DFT results

gaseous SiH3(StBu) (name: (tert-butanethiolato)silane) was studied in CCSD(T)//ωB97X-D3(BJ) (remark: not checked against measurements), where its vertical ionization energy equals 8.99 eV and its adiabatic ionization energy equals 8.69 eV.

Within r2SCAN-D4//ωB97X-D3(BJ), gaseous SH(OiPr) (name: hydrido(isopropoxo)sulfur) (remark: not checked against measurements) is found to have a vertical ionization energy of 9.10 eV, an adiabatic EA of 0.61 eV and a first VDE of the corresponding monoanion of 2.39 eV.

Within PBE0-D3(BJ)//ωB97X-D3(BJ), gaseous TiCpMe2 (name: (cyclopentadienyl)dimethyltitanium) (remark: not checked against measurements) is found to have a vertical ionization energy of 6.86 eV, an adiabatic ionization energy of 6.62 eV, a vertical electron affinity of 0.29 eV, an adiabatic EA of 0.59 eV and a first VDE of the corresponding monoanion of 0.80 eV.

Within r2SCAN-D4//ωB97X-D3(BJ), gaseous MoCp2Br (name: bromobis(cyclopentadienyl)molybdenum) (remark: not checked against measurements) is found to have a vertical ionization energy of 6.23 eV, a vertical electron affinity of 0.74 eV, an adiabatic EA of 1.12 eV and a first VDE of the corresponding monoanion of 1.36 eV.

Within ωB97M-V//ωB97X-D3(BJ), gaseous Te(NH2)2 (name: diamidotellurium) (remark: not checked against measurements) is found to have a vertical ionization energy of 8.32 eV, an adiabatic ionization energy of 7.77 eV, an adiabatic EA of 0.16 eV and a first VDE of the corresponding monoanion of 1.59 eV.

Within ωB97M-V//ωB97X-D3(BJ), gaseous P4 (name: tetraphosphorus) is found to have a vertical ionization energy of 9.52 eV.

gaseous B(GeH3)Cl2 (name: dichloro(germyl)borane) was studied in PBE0-D3(BJ)//ωB97X-D3(BJ) (remark: not checked against measurements), where its vertical ionization energy equals 10.24 eV, its adiabatic ionization energy equals 9.39 eV, its vertical electron affinity equals 0.46 eV, its adiabatic EA equals 0.87 eV and its first VDE of the corresponding monoanion equals 1.51 eV.

Within CCSD(T)//ωB97X-D3(BJ), gaseous In(O2CH) (name: (formato)indium) (remark: not checked against measurements) is found to have a vertical ionization energy of 9.33 eV, an adiabatic ionization energy of 9.15 eV, a vertical electron affinity of 0.23 eV, an adiabatic EA of 0.28 eV and a first VDE of the corresponding monoanion of 0.46 eV.

Within ωB97M-V//ωB97X-D3(BJ), gaseous SiCl2(NEtMe) (name: dichloro(ethylmethylamido)silicon) (remark: not checked against measurements) is found to have a vertical ionization energy of 7.63 eV, an adiabatic ionization energy of 6.49 eV, a vertical electron affinity of 1.21 eV, an adiabatic EA of 2.39 eV and a first VDE of the corresponding monoanion of 3.34 eV.

Within B2GP-PLYP-D3(BJ)//ωB97X-D3(BJ), gaseous SnCl2(OMe2) (name: dichloro(dimethyl ether)tin) (remark: not checked against measurements) is found to have a vertical ionization energy of 9.27 eV, an adiabatic ionization energy of 8.75 eV, an adiabatic EA (anion relaxes to weakly associated fragments) of 1.03 eV and a VDE (fragmented anion, loosely held together) of 1.88 eV.

Within ωB97M-V//ωB97X-D3(BJ), gaseous TiCpF2 (name: (cyclopentadienyl)difluorotitanium) (remark: not checked against measurements) is found to have a vertical ionization energy of 7.98 eV and an adiabatic ionization energy of 7.84 eV.

Within r2SCAN-D4//ωB97X-D3(BJ), gaseous SnMe3Ph (name: trimethyl(phenyl)tin) (remark: not checked against measurements) is found to have a vertical ionization energy of 8.39 eV and an adiabatic ionization energy of 8.09 eV.

Within B2GP-PLYP-D3(BJ)//ωB97X-D3(BJ), gaseous GeMe(OH)2 (name: dihydroxo(methyl)germanium) (remark: not checked against measurements) is found to have a vertical ionization energy of 8.05 eV, an adiabatic ionization energy of 6.89 eV, a vertical electron affinity of 1.06 eV, an adiabatic EA of 1.81 eV and a first VDE of the corresponding monoanion of 2.46 eV.

gaseous AlMe(SiH3) (name: methyl(silyl)aluminium) was studied in B2GP-PLYP-D3(BJ)//ωB97X-D3(BJ) (remark: not checked against measurements), where its vertical ionization energy equals 7.00 eV, its adiabatic ionization energy equals 6.14 eV, its vertical electron affinity equals 0.79 eV, its adiabatic EA equals 1.24 eV and its first VDE of the corresponding monoanion equals 1.59 eV.

gaseous InFI (name: fluoroiodoindium) was studied in CCSD(T)//ωB97X-D3(BJ) (remark: not checked against measurements), where its vertical ionization energy equals 8.77 eV, its adiabatic ionization energy equals 8.03 eV and its adiabatic EA equals 3.28 eV.

Within PBE0-D3(BJ)//ωB97X-D3(BJ), gaseous W(CO)5(OH2) (name: aquapentacarbonyltungsten) (remark: not checked against measurements) is found to have a vertical ionization energy of 7.83 eV, an adiabatic ionization energy of 7.62 eV, a vertical electron affinity of 1.11 eV, an adiabatic EA (anion relaxes to weakly associated fragments) of 1.65 eV and a VDE (fragmented anion, loosely held together) of 2.77 eV.